LiPbF3 (#161)
functional: r2SCAN, static, by perturbation theory
powder's static d: 1.51 pm/V
static d for like polarisations in the best direction: 2.14 pm/V